Simulation summary

r²SCAN+rVV10 gives the rhombohedral Ba2SrZn2Ge2(0001) surface [R-3m] (top layer Ba, then ZnGe) a cleavage energy of 51.3 meV/Å² and a tensile surface stress averaged over directions of 0.1 N/m.

r²SCAN+rVV10 gives the trigonal MnPd2O6(0001) surface [P-31m] (top layer 3 O, then MnPd2) a cleavage energy of 26.8 meV/Å² and a tensile surface stress averaged over directions of 0.3 N/m.

r²SCAN+rVV10 gives the orthorhombic AgTaO(SeO3)2(100) surface [Cmcm] (top layer Se, then O) a cleavage energy of 39.3 meV/Å² and a tensile surface stress averaged over directions of 0.2 N/m.

r²SCAN+rVV10 gives the rhombohedral Sb4S3(0001) surface [R-3m] (top layer Sb, then Sb and S) a cleavage energy of 26.7 meV/Å² and a tensile surface stress averaged over directions of 1.5 N/m.

r²SCAN+rVV10 gives the orthorhombic Si2Se(010) surface [Cmcm] (top layer Se, then Si) a cleavage energy of 18.6 meV/Å² and a tensile surface stress averaged over directions of 0.1 N/m.

r²SCAN+rVV10 predicts that the (0001) surface of 1T-TiS2 [P-3m1] (ending in S over Ti) has a cleavage energy of 22.7 meV/Å² and a tensile surface stress averaged over directions of 0.0 N/m.

r²SCAN+rVV10 predicts that the orthorhombic Ta2NiS5(010) surface [Cmcm] (top layer 2 S, then 2 S and S) has a cleavage energy of 20.5 meV/Å² and a tensile surface stress averaged over directions of 0.1 N/m.

r²SCAN+rVV10 predicts that the orthorhombic AuAlSe2(010) surface [Ibam] (top layer Se, then AuAl) has a cleavage energy of 23.4 meV/Å² and a tensile surface stress averaged over directions of 0.3 N/m.

r²SCAN+rVV10 gives the (0001) surface of BiSb3Te3 [R-3m] (ending in Te over Bi) a cleavage energy of 19.8 meV/Å² and a tensile surface stress averaged over directions of 0.2 N/m.

r²SCAN+rVV10 predicts that the rhombohedral Sb2Se3(0001) surface [R-3m] (top layer Se, then Sb) has a cleavage energy of 20.1 meV/Å² and a tensile surface stress averaged over directions of 0.2 N/m.

r²SCAN+rVV10 predicts that the (0001) surface of Ge2Te3 [P-31m] (ending in 3 Te over Ge) has a cleavage energy of 22.0 meV/Å² and a tensile surface stress averaged over directions of 0.1 N/m.

r²SCAN+rVV10 gives the (001) surface of Y2CoC [Immm] (ending in Y over CoC) a cleavage energy of 120.6 meV/Å² and a tensile surface stress averaged over directions of 0.3 N/m.

r²SCAN+rVV10 predicts that the (0001) surface of Ta2Mo2O11 [R-3m] (ending in O over Mo) has a cleavage energy of 32.5 meV/Å² and a tensile surface stress averaged over directions of -0.4 N/m.

r²SCAN+rVV10 gives the (001) surface of Sn2GeF8 [C2/m] (ending in Sn over F) a cleavage energy of 13.9 meV/Å² and a tensile surface stress averaged over directions of 0.3 N/m.

r²SCAN+U+rVV10 predicts that the CdI2-type VCl2(0001) surface [P-3m1] (top layer Cl, then V) has a cleavage energy of 14.6 meV/Å² and a tensile surface stress averaged over directions of 0.0 N/m.

r²SCAN+rVV10 gives the (10-1) surface of monoclinic TaS3 [P21/m] (ending in S over 2 S) a cleavage energy of 24.2 meV/Å² and a tensile surface stress averaged over directions of 0.1 N/m.